Computed values

With r2SCAN+rVV10, we obtain for 2H-MoTe2 (space group P63/mmc) with F replacing 1% of the Te atoms (2.6×10²⁰ cm⁻³) (bulk layered crystal, periodic array of neutral dopants, at the undoped r2SCAN+rVV10 lattice, a competing form, site symmetry 3m) (remark: not checked against measurements) an energy relative to the preferred form with site symmetry m of 0.17 eV, a ⟨dNN⟩ around F of 2.281 angstrom, a shift of F away from its nominal lattice site of 0.60 angstrom and a M_tot per dopant of 0.95 μB.
With transition-state theory on ωB97M-V//r2SCAN+rVV10, we obtain for the etch step HF(g) → F (on 1 W) + H (on 1 O) (HF splitting its H-F bond, starting over W and O) on bare monoclinic WO3(001) (1.08 nm² cell) (remark: not checked against measurements) a log10 of the rate constant (s⁻¹) from the adsorbed state at 25 °C of 10.6, a log10 of the rate constant (s⁻¹) from the adsorbed state at 250 °C of 11.4 and a log10 of the rate constant (s⁻¹) from the adsorbed state at 600 °C of 11.8.
With HSE06-D3(BJ)//r2SCAN+rVV10, we obtain for the reaction Al(hfac)* + 2 F* → Al vacancy + AlF2(hfac)(g) at a top Al atom (originally bonded to 6 F) on α-AlF3(01-12) at its sixfold site (1.92 nm² cell) (remark: not checked against measurements) an etch product desorption energy of 5.31 eV.
Calculations on GaP (F-43m) with Sn on 3.12% of the Ga sites (7.7×10²⁰ cm⁻³) (periodic array of neutral dopants, at the undoped r2SCAN lattice, no spin-orbit coupling) with HSE06 on r2SCAN geometries (remark: not checked against measurements) yield a free-electron-to-donor ratio n/ND of 1 and a theoretical host bandgap before doping of 2.262 eV.
With HSE06 on r2SCAN geometries, we obtain for an O atom (of a hydroxyl; neighbours Ga at 1.90 Å (which has 5 O), Ga at 2.04 Å (6 O); H at 1.000 Å; 1.0 Å from the defect) at interstitial H (charge -1; as a hydroxyl; nearest metals Ga at 2.4 Å, Ga at 2.4 Å, Ga at 2.6 Å, Ga at 2.6 Å and Ga at 2.6 Å) in a-Ga2O3 (remark: such values missed their lab check; a learned potential made the glass; metals trap two of the electrons; includes a lasting rearrangement of the glass) a ¹⁷O quadrupole coupling C_Q (eQV_zz/h) of -3.94 MHz and a quadrupole asymmetry parameter η of 0.34.
With HSE06, we obtain for Al on Si's site next to C on Si's site in 4H-SiC (space group P63mc) (4H polytype, charge 0, spin 1/2, on the quasi-cubic site of Si and the quasi-cubic site of Si, about C1 symmetry, nucleus: C with 1 C at 1.68 Å and 3 Si at 1.93 to 1.94 Å, 2.6 Å from the atom with the most spin) a ¹³C hyperfine tensor eigenvalue with the smallest absolute value of 17.9 MHz, a ¹³C hyperfine tensor eigenvalue with the second-largest absolute value of 18.1 MHz, a largest-magnitude principal value of the ¹³C hyperfine tensor of 36.5 MHz and a core contribution to A_iso(¹³C) of -6.39 MHz.
With RPBE ΔSCF on r2SCAN+rVV10 geometries, we obtain for a C atom (bonded to O and Co, and to Co of the surface) of intact adsorbed Co2(CO)8 on CoSi2(111) (bare, Si-Co-Si termination) (coverage 0.91 per nm²) (remark: not checked against measurements; at best metastable, as a reacted form is lower) a core-level C 1s binding-energy shift (relative to C bonded to O and Co in gaseous Co2(CO)8, a mean over 6 such atoms, after adding the adsorbate-free surface's work function) of -3.39 eV.
With HISS, we obtain for a Pt_Al center in alpha-Al2O3 (space group R-3c, no. 167) (net spin 1 μB at charge -4 and 0 μB at charge -5) (remark: it has rearranged away from the named sites; one charge is never the lowest (negative U); the same atoms are lower as another defect; an unsure charge correction; one vibration describes it poorly; such barriers missed their lab check, and real ones can be far lower) a classical electron capture barrier at charge -4 from the configuration coordinate diagram of 0.09 eV and a Marcus barrier height for electron trapping at the defect with charge -4 of 0.00 eV.
With r2SCAN+rVV10, we obtain for a Hf atom (in a molecule with no bond to the surface; bonded to 3 N and 5 C) of intact adsorbed HfCp(NMe2)3 on Si(100)-(2×1), with one OH and one H on each dimer, and every OH on the same side of the row (coverage 0.85 per nm²) (remark: the surface is metastable, as it has a lower form) a minimum Hf–N bond length of 2.03 angstrom, a maximum bond distance r_max(Hf–N) of 2.10 angstrom, a minimum Hf–C bond length of 2.49 angstrom, a maximum bond distance r_max(Hf–C) of 2.56 angstrom and a height h above the top non-H atom of the adsorbate-free slab of 3.1 angstrom.
Calculations on an Al_Ti center in tetragonal SrTiO3 (space group I4/mcm, no. 140) (net spin 1 μB at charge 0 and 0 μB at charge -1) with DD-r2SCAN + one-dimensional multiphonon theory with HSE06 coupling (remark: one charge is never the lowest (negative U); depends on the cell's size; may include a distortion of the host itself; such values missed their lab check badly, and real capture can be far faster) yield a direct multiphonon electron capture cross-section at 300 K, charge state 0 of 1e-23 cm².
With PBEsol on HSE06 geometries, we obtain for a Ti_Mg center in MgO (charge +1, spin 1/2, about D4h symmetry, nucleus: O with 1 Ti at 2.01 Å and 5 Mg at 2.14 to 2.21 Å, 2.01 Å from the atom with the most spin, mean of 2 alike) an isotropic ¹⁷O hyperfine constant A_iso of 1.70 MHz, an electron–nuclear dipolar coupling constant T for ¹⁷O (A∥ = A_iso + 2T) of -0.48 MHz, an eQV_zz/h at the ¹⁷O nucleus of -0.08 MHz and an integrated spin magnetization in the atom's Voronoi volume of -0.006 electrons.
Calculations on a Zr atom (bonded to 5 O at 2.17 to 2.34 Å; bonded to the added O; 2.5 Å into the orthorhombic Hf0.5Zr0.5O2 from the electrode's outer plane that the polarization points towards) at interstitial O (1.4 Å outside the electrode's outer plane that the polarization points towards) in a stack of TiN(111)/Hf0.5Zr0.5O2/TiN(111) heterostructure with an orthorhombic Hf0.5Zr0.5O2 layer with PBEsol ΔSCF on r2SCAN geometries (remark: atoms' shifts narrowly missed their lab check; one small model of the interface; the stack's own moments are left out; a final state screened by an electron from the metal, up to 1 eV under the poorly screened one; the oxide's binding energies are probably too high) yield an EB^F(Zr 3d, solid) − EB^V(Zr 3d, ZrF4 gas) of -10.77 eV.
With harmonic transition-state theory on rev-vdW-DF2, we obtain for the conversion of adsorbed Ru(acac)2(CO)2 into adsorbed Ru(acac)2(CO) plus adsorbed CO on Ru(0001) covered beforehand with 23.9 B per nm² (1.59 nm² cell, acac: acetylacetonate) (remark: this method missed its lab check on clean surfaces' barriers; the barrier may be too high, as the path starts above the reactants' lowest state; the saddle has no imaginary mode on a rigid slab; the surface itself rearranges; the search may have missed a lower arrangement of the layer; may be too fast, as any rise to the separated fragments isn't counted) a log10 of the probability of reaction per surface impingement from the gas at 300 °C of -1.1.
With PBEsol ΔSCF on r2SCAN+rVV10 geometries, we obtain for an N atom (in C8H25HfN4; bonded to H, 2 C and Hf; donating an H bond to O) of reacted Hf(NMe2)4 (turned into C8H25HfN4 (with H from the slab, on N and O)) on amino-functionalized (001) facet of monoclinic-phase HfO2, carrying 3.8 NH2 bridges and 3.8 OH bridges per nm² (coverage 0.95 per nm²) (remark: its lab check passed, but had no case like this; the surface is metastable, as it has a lower form; other products may be lower) a N 1s core ionization energy (relative to the vacuum level of the surface with no adsorbate, calibrated using one experimental peak) of 403.97 eV.
Calculations on an O atom (bonded to 3 Ga; 3.60 Å from the defect) at interstitial H (charge +1; as a hydroxyl; nearest metals Ga at 2.4 Å, Ga at 2.5 Å, Ga at 2.7 Å, Ga at 3.1 Å and Ga at 3.4 Å) in amorphous Ga-Zn mixed oxide with a molar Ga-to-Zn ratio of 5:1 with LAK on r2SCAN geometries (remark: such values missed their lab check; a learned potential made the glass; includes a lasting rearrangement of the glass) yield a ¹⁷O quadrupole coupling C_Q (eQV_zz/h) of 5.96 MHz.
With LC-ωPBE-D3(BJ)/SMD//B3LYP-D4, we obtain for Si–O bond cleavage in Si(OH)3-OSi(OSiH3)3 (a cluster model of SiO2) by H3PO4 in aqueous solution (3 further explicit waters, etchant at 1 mol/L, associative path) (remark: this method missed its lab check; the change with temperature is unreliable) a log10 of the Eyring rate constant per bond (s⁻¹) at 80 °C and 1 M etchant of 0.8 and a log10 of the Eyring rate constant per bond (s⁻¹) at 160 °C and 1 M etchant of 1.0.